First-principles data

Task: estimate the r2SCAN meta-GGA result for an In atom (bonded to 6 O; 2.67 Å from the defect) at interstitial H (charge -1; as a hydroxyl; nearest metals Ga at 2.5 Å, In at 2.7 Å, In at 2.9 Å, In at 2.9 Å and Zn at 3.0 Å) in InGaZnO4 in the amorphous state (remark: such values missed their lab check, which had only other elements; a learned potential made the glass; it may ionize in a larger cell; metals trap two of the electrons, and in HSE06 such forms are almost never as stable as charge +1; includes a lasting rearrangement of the glass).
Answer: quadrupole coupling C_Q of ¹¹⁵In -213 MHz and field-gradient asymmetry η 0.81

Q: What does r2SCAN with semicore states give for an In atom (bonded to 5 O at 2.01 to 2.33 Å) in amorphous In-Ga-Zn oxide (In:Ga:Zn = 4:2:3) (defect-free, quenched sample 1) (remark: such values missed their lab check, which had only other elements; a learned potential made the glass; the sign means little, as η is near 1)?
A: The quadrupole coupling C_Q of ¹¹⁵In is 294 MHz.